{"formula": "4H-zinc sulfide", "xc": "r2SCAN+SOC", "spin-orbit split-off energy [eV]": 0.055, "magnitude of the valence-band spin splitting [meV]": 0.00, "CB spin splitting [meV]": 0.00}
{"formula": "BaMgGe", "sg": "P213", "xc": "r²SCAN", "average partial charge on barium by Bader partitioning [e]": 1.20, "average partial charge on magnesium by Bader partitioning [e]": 1.36, "average partial charge on germanium by Bader partitioning [e]": -2.56}
{"formula": "K2PaNp2Se6", "sg": "C2/m", "xc": "r2SCAN+rVV10", "Pa–Se nearest-neighbor distance [Å]": 2.87, "Np–Se nearest-neighbor distance [Å]": 2.94, "K–Se nearest-neighbor distance [Å]": 3.31}
{"formula": "La6As3P2Te", "sg": "C2/m", "xc": "r2SCAN+rVV10", "modulus of rigidity [GPa]": 43.4, "elastic modulus [GPa]": 109, "Poisson ratio (ν)": 0.25, "density [g/cm^3]": 5.85, "inverse volume compressibility [GPa]": 72.4, "AU": 1.0}
{"formula": "Ni4PdPt5", "sg": "Pmmm", "xc": "r²SCAN", "Drude plasma frequency [eV]": 5.85, "Fermi-surface rms average of vF [×10⁵ m/s]": 4.47, "ρλ [×10⁻¹⁶ Ω m²]": 7.75, "minimum unscreened plasma frequency [eV]": 5.23, "maximum plasma energy ħω_p [eV]": 6.86, "ρ0λ along the best axis [×10⁻¹⁶ Ω m²]": 5.82}
{"formula": "Pd3Ga2", "sg": "R-3m", "xc": "r²SCAN", "real permittivity ε′ at 633 nm": -9.2, "imaginary part of the dielectric constant at a wavelength of 633 nm": 13}
{"formula": "RhH2Cl6", "sg": "C2/c", "xc": "r2SCAN+rVV10", "H–Cl nearest-neighbor distance [Å]": 1.30, "Rh–Cl nearest-neighbor distance [Å]": 2.25}
{"formula": "LaCuGa11", "sg": "C2/m", "xc": "r²SCAN", "average partial charge on lanthanum by Bader partitioning [e]": 1.47, "average partial charge on copper by Bader partitioning [e]": -0.23, "average partial charge on gallium by Bader partitioning [e]": -0.11}
{"formula": "BaLa2FeN4", "sg": "Cmcm", "xc": "r²SCAN", "Bader volume averaged over Ba sites [Å^3]": 26.4, "Bader volume averaged over La sites [Å^3]": 19.6, "Bader volume averaged over Fe sites [Å^3]": 9.8, "Bader volume averaged over N sites [Å^3]": 16.6}
{"formula": "CoNiIr4", "sg": "Cmc21", "xc": "r²SCAN", "Bader volume averaged over Co sites [Å^3]": 9.6, "Bader volume averaged over Ni sites [Å^3]": 9.9, "Bader volume averaged over Ir sites [Å^3]": 14.9}
{"formula": "ZrVO4", "sg": "P21/c", "xc": "HSE", "computed energy gap [eV]": 2.36}
{"formula": "Ti4VFe5", "sg": "P4/mmm", "xc": "r²SCAN", "remark": "metallic, and in good metals electrons carry most of the heat", "Pugh's ratio B/G": 1.22, "longitudinal sound velocity vL [km s⁻¹]": 5.34, "vt [km s⁻¹]": 3.34, "mean acoustic wave velocity [km s⁻¹]": 3.68, "Debye temperature θD [K]": 462, "theoretical minimum κL [W m-1 K-1]": 1.2}
{"formula": "C4H11N9O8", "sg": "P-1", "xc": "r2SCAN+rVV10 shifted to the HSE06 gap", "absorption threshold for vertical transitions at α = 1 μm⁻¹ [eV]": 3.25, "computed absorption threshold measured from the band-gap energy [eV]": 0.06, "absorption threshold for vertical transitions at α = 10 μm⁻¹ [eV]": 3.43, "coefficient of direct absorption for 589 nm light [per μm]": 0.00, "ideal solar conversion efficiency of a 0.5 micron thick PV cell without phonon-assisted absorption [%]": 1.6}
{"formula": "Pb4ScTa3O13", "sg": "R3m", "xc": "r²SCAN", "average partial charge on lead by Bader partitioning [e]": 1.40, "average partial charge on scandium by Bader partitioning [e]": 2.15, "average partial charge on tantalum by Bader partitioning [e]": 3.04, "average partial charge on oxygen by Bader partitioning [e]": -1.30}
{"formula": "bismuth selenite", "sg": "P21/c", "xc": "r²SCAN", "m*h (∥ [10−1]) [m0]": 8.7, "hole effective mass along the b axis [m0]": 11, "effective mass of holes in a direction inclined at 7° to [101] [m0]": 19}
{"formula": "Ba3In2Ga2", "sg": "C2/m", "xc": "r²SCAN", "Im ε_inter at ħω = 3 eV": 8.9, "Im ε_inter at ħω = 5 eV": 4.7}
{"formula": "NbMoPd6", "sg": "Pmm2", "xc": "r²SCAN", "volume [Å³ per atom]": 15.1}
{"formula": "HfZr2Rh4As4", "sg": "Pm", "xc": "r²SCAN", "heat of formation [eV/atom]": -0.94}
{"formula": "Mg3Rh4Al", "sg": "P4/mmm", "xc": "r²SCAN", "Rh–Al nearest-neighbor distance [Å]": 2.58, "Mg–Rh nearest-neighbor distance [Å]": 2.66}
{"formula": "Sc2Te2S2O13", "sg": "P-1", "xc": "HSE", "computed energy gap [eV]": 5.17}
{"formula": "Nb2Fe3Sn", "sg": "P63/mmc", "xc": "r²SCAN", "volume [Å³ per atom]": 15.2}
{"formula": "Ni3PtGa2", "sg": "Cmmm", "xc": "r²SCAN", "heat of formation [eV/atom]": -0.36}
{"formula": "LaNi5Zn7", "sg": "Imm2", "xc": "r²SCAN", "L*": 81, "a* (CIELAB colour)": 1, "b* (CIELAB color)": 4, "CIELAB chroma C*": 4}
{"formula": "MgZr2Al3", "sg": "R-3m", "xc": "r²SCAN", "C_abs/V of a small sphere in water (400–700 nm) [μm²/μm³]": 12, "C_abs/V of a small sphere in water (700–1350 nm) [μm²/μm³]": 3.9}
{"formula": "VWIr6", "sg": "P4/mmm", "xc": "r²SCAN", "average partial charge on vanadium by Bader partitioning [e]": 1.40, "average partial charge on tungsten by Bader partitioning [e]": 1.36, "average partial charge on iridium by Bader partitioning [e]": -0.46}
{"formula": "Ba5Y8Co4O21", "sg": "I4/m", "xc": "HSE", "computed energy gap [eV]": 3.51}
{"formula": "CaTi2IrO8", "sg": "Cmmm", "xc": "r²SCAN", "Ti–O nearest-neighbor distance [Å]": 1.90, "Ir–O nearest-neighbor distance [Å]": 1.91, "Ca–O nearest-neighbor distance [Å]": 2.19}
{"formula": "TiTeSe", "sg": "P21/m", "xc": "HSE", "computed energy gap [eV]": 0.00}
{"formula": "LaY2ScSb4", "sg": "P2/m", "xc": "r2SCAN+rVV10", "Sb 5s orbital occupancy per atom": 1.5, "mean energy of the filled antimony 5s states measured from the Fermi level [eV]": -8.96, "Sb 5p orbital occupancy per atom": 3.9, "mean energy of the filled antimony 5p states measured from the Fermi level [eV]": -2.14}
{"formula": "PbCeAg2Cl8", "sg": "P2/m", "xc": "r2SCAN+rVV10", "m*h (∥ [101]) [m0]": 0.54, "hole effective mass along the b axis [m0]": 12, "effective mass of holes in a direction inclined at 3° to [10−1] [m0]": 26}
{"formula": "Rb2Au3", "sg": "Immm", "xc": "r²SCAN", "Fermi-level DOS projected onto Au 5d orbitals (per eV per Au atom)": 0.038}
{"formula": "CaMgSn", "sg": "P-62m", "xc": "r²SCAN", "electric field gradient Vzz at Ca [×10²¹ V/m²]": 2.01, "EFG asymmetry parameter η at the Ca site": 0.33, "absolute value of eQV_zz/h at the calcium nucleus [MHz]": 1.98, "highest pure quadrupole resonance frequency of calcium [MHz]": 0.420, "electric field gradient Vzz at Mg [×10²¹ V/m²]": 0.59, "EFG asymmetry parameter η at the Mg site": 0.73}